First-principles data

We ran ωB97X-D3(BJ) on the product complex of the gas-phase oxygen transfer Mo(CH2CHCHCH2)2 + N2O → MoO(CH2CHCHCH2)2 + N2 (triplet) and found that its scissile N–O bond distance is 3.32 Å, its Mayer bond order of the reaction's scissile N–O bond is 0.00, its d(Mo–O) for the bond formed by the reaction is 1.70 Å and its Mayer bond order of the Mo–O bond formed in the reaction is 1.97.
We ran ωB97X-D3(BJ) on the transition state of the gas-phase oxygen transfer Rh(EtCp) + N2O → RhO(EtCp) + N2 (triplet path) and found that its length of the N-O bond being cleaved is 1.55 Å, its N-O Mayer bond order (breaking bond) is 0.74, its forming Rh–O bond length is 1.99 Å and its Mayer bond order of the incipient Rh···O bond is 0.60.